DFT (PBEsol) run on TiTa6W5 (Immm), (001) surface, 13.6 Å film finished: electron work function = 4.86 eV
PET-OMat-S (machine-learned potential) run on ZrMoSeTe3 (P3m1), I substituting for Te (site 3 of 3), 1 in 12 (remark: doubtful: it includes the strain energy of another functional's geometry) finished: substitution energy = -0.54 eV
MEAM (force field) run on monoclinic V₅Pd(100) slab (C2/m), slab thickness = 4.4 Å finished: surface energy γ = 2.66 J m⁻²
DFT-LDA run on rhombohedral Mg₄NiAu₂ (R3̄m), Au_Ni⁰, 28-atom cell, μi = μi(pure element) (remark: doubtful: it includes the strain energy of another functional's geometry) finished: defect formation energy = -1.07 eV
r2SCAN meta-GGA run on tetragonal Ti₂NbIn (P4/mmm), In_Nb⁰, simulation box of 32 atoms finished: density of electronic states g(E) within roughly 0.4 eV on either side of the Fermi level = 0.936 states/eV per atom
r2SCAN meta-GGA run on tetragonal BeAg₂I₄(101) slab (I4̄2m), slab thickness = 5.6 Å finished: electron affinity χ = 2.82 eV
HSE06 hybrid DFT run on tetragonal CsLiHgTe₂ (I4̄m2), Zn_Li, 1 of 5 replaced (remark: doubtful: it includes the strain energy of another functional's geometry) finished: substitution energy = 2.08 eV
HSE03 run on orthorhombic FeSN (Pmn2₁) finished: calculated electronic band gap = 0.00 eV
r2SCAN meta-GGA run on hexagonal Zr₂PtPdGa₂(112̄0) slab (P6̄m2), slab thickness = 4.5 Å finished: average nearest-neighbor distance = 2.738 Å, vertical distance between the film's topmost and bottommost nuclei = 2.897 Å, minimum distance between any two atoms = 2.697 Å
r2SCAN meta-GGA run on Cu2SnS3 (Imm2), (010) surface, 17.1 Å film finished: electron affinity χ = 4.83 eV
r2SCAN meta-GGA run on V2Pt9Zn (P4/mmm) finished: density of electronic states g(E) within roughly 0.4 eV on either side of the Fermi level = 0.769 states/eV per atom, degree of spin polarisation around EF = 37.91 %, maximum local spin moment = 1.321 μB
WC run on cubic Cs₂CoF₆ (Fm3̄m), Ni_Co, 1 of 4 replaced finished: density of electronic states g(E) within roughly 0.4 eV on either side of the Fermi level = 0.370 states/eV per atom, degree of spin polarisation around EF = -90.64 %, total spin moment per cell = 2.99 μB, maximum local spin moment = 0.796 μB
r2SCAN meta-GGA run on tetragonal Na₅CuO₂Te (P4/mmm), Sb_Te, 1 of 4 replaced finished: substitution energy = 2.58 eV
MACE-MPA-0+D3(BJ) (machine-learned potential) run on monoclinic Sb₂AsS₂ (C2/m), Pb_As, 1 of 6 replaced finished: substitution energy = 0.48 eV
r2SCAN meta-GGA run on TiWNiCu (P4mm) finished: density of electronic states g(E) within roughly 0.4 eV on either side of the Fermi level = 0.748 states/eV per atom, degree of spin polarisation around EF = 11.35 %, maximum local spin moment = 0.612 μB
r2SCAN meta-GGA run on hexagonal Zr₅AgIn₃ (P6₃/mcm), V_Zr⁰ (14-fold site), simulation box of 36 atoms finished: mean outward relaxation of the nearest neighbours around the defect = -0.018 Å, maximum host-atom displacement = 0.086 Å
DFT (PBEsol) run on monoclinic La₃IrPt (C2/m), Fe_Pt, 1 of 6 replaced finished: substitution energy = 2.79 eV
r2SCAN meta-GGA run on monoclinic Pd₈Si₂S (C2/m) finished: minimum distance between any two atoms = 2.338 Å
SevenNet-l3i5 (machine-learned potential) run on orthorhombic IrPtSi₄ (Fddd), Ga_Si, 1 of 16 replaced (remark: doubtful: it relaxed to a cell whose proportions differ from the given one's by over 8%) finished: substitution energy = -0.05 eV
rev-vdW-DF2 run on monoclinic Ta₂Nb₄As₃P₃ (Cm), Mo_Nb (site 1 of 4), 1 of 12 replaced (remark: doubtful: it includes the strain energy of another functional's geometry) finished: substitution energy = 0.87 eV
SCAN+rVV10 run on monoclinic Li₂YScSe₄ (P2/m), Li_Y⁰, 32-atom cell, μi = μi(pure element) (remark: doubtful: it includes the strain energy of another functional's geometry) finished: defect formation energy = 5.21 eV
r2SCAN meta-GGA run on tetragonal Hf₂Ni₂GaBi (I4̄2d) finished: volume per atom = 18.3 Å3/atom
HSE06 hybrid DFT run on tetragonal Y₂CoNiB₂N₂ (P4̄m2), V_Ni⁰, simulation box of 32 atoms finished: density of electronic states g(E) within roughly 0.4 eV on either side of the Fermi level = 0.231 states/eV per atom
vdW-DF3-opt2 run on rhombohedral InGaP₂(112̄0) slab (R3̄m), slab thickness = 9.9 Å finished: ionization energy = 4.98 eV
MS-B86bl run on La2Rh2In (P4/mbm), (100) surface, 7.6 Å film (remark: doubtful: it includes the strain energy of another functional's geometry) finished: surface energy γ = 0.91 J m⁻²
HSE12 run on orthorhombic HfZrTi₂Si₈ (Pmm2), Nb_Zr, 1 of 4 replaced finished: density of electronic states g(E) within roughly 0.4 eV on either side of the Fermi level = 0.215 states/eV per atom
vdW-DF-cx run on tetragonal Ag₅Cu₄ (I4/mmm), Ni_Cu (8-fold site), 12.5% Ni-doped finished: density of electronic states g(E) within roughly 0.4 eV on either side of the Fermi level = 0.334 states/eV per atom
DFT (PBEsol) run on YZrGe (I4/mmm) finished: density of electronic states g(E) within roughly 0.2 eV on either side of the Fermi level = 1.095 states/eV per atom, G_VRH = 46.16 GPa, E_Hill = 118.7 GPa, c11 = 124.3 GPa, c12 = 91.17 GPa, c13 = 53.95 GPa
HSE06 hybrid DFT run on tetragonal Nb₅W₂ (I4/mmm), V_Nb⁰ (site 2 of 3), tungsten-rich, 35 atoms/cell (remark: doubtful: it includes the strain energy of another functional's geometry) finished: defect formation energy = 4.34 eV
HSE06 hybrid DFT run on tetragonal Pb₂SeTe(110) slab (I4₁/amd), slab thickness = 8.9 Å finished: electron affinity χ = 3.54 eV
DFT (PBEsol) run on trigonal Pd₂Si (P31m), Ni_Si (site 2 of 2), 1 of 9 replaced finished: a-axis length = 6.437 Å, unit cell dimension c = 3.496 Å, lattice volume change on a per-atom basis = 0.484 %
DFT-LDA run on Sc3Sb2S (P-3m1) finished: density of electronic states g(E) within roughly 0.2 eV on either side of the Fermi level = 0.365 states/eV per atom